{"formula": "zinc blende gallium arsenide", "sg": "F-43m", "case": "Mn on the Ga site, charge -1, spin 5/2, about Td symmetry, nucleus: Mn with 4 As at 2.51 Å, part of the defect and with the most spin", "xc": "r2SCAN on HSE06 geometries", "remark": "transition-metal guests' couplings missed their lab check; the orbital term is left out, and may be large", "isotropic ⁵⁵Mn hyperfine coupling a [MHz]": -20.7, "axial ⁵⁵Mn hyperfine coupling b (A∥ = a + 2b) [MHz]": 0.00}